Simulation summary

Crystal	Symmetry	Method	Result
cubic HfZrMoPd intermetallic	F-43m	r²SCAN	elastic modulus c11 273 GPa; elastic modulus c12 110 GPa; elastic modulus c44 63.7 GPa
tetragonal Sr2CuGe2O7	P-421m	r²SCAN	density of states effective mass for electrons 25 m_0; 300 K effective density of conduction-band states NC 3.1e+21 cm⁻³; E(next same-spin CB) − E(lowest CB) 1.51 eV; effective mass of a hole (m*h) 10 m_0; hole DOS mass mdh 14 m_0; effective density of states at the valence band edge at 300 K 1.4e+21 cm⁻³
tetragonal TiTa2Al intermetallic	P4/mmm	r²SCAN	CIE L* 79; redness (a*) 5; b* 2; chroma (C*ab) 5
orthorhombic cadmium iron tin oxide CdFeSnO4	Imma	r2SCAN+U	Cd 4d orbital occupancy per atom 9.9; occupied Cd 4d band center relative to the Fermi level -8.22 eV; Fe 3d orbital occupancy per atom 6.1; occupied Fe 3d band center relative to the Fermi level -3.34 eV; Sn 5s orbital occupancy per atom 0.7; occupied Sn 5s band center relative to the Fermi level -8.03 eV